First-principles data

N at the asymmetric 104° grain boundary (2 -3 5)/(-1 0 -1) in MnP-type NiSi, minimum-energy arrangement found, solute density 3.16 atoms nm⁻²; PBEsol (remark: not checked against measurements; the solute changed the boundary's structure; a lower structure may exist; may depend on the cell's size); total segregation energy divided by the number of solute atoms (from the most stable site in bulk NiSi, negative if bound): -2.26 eV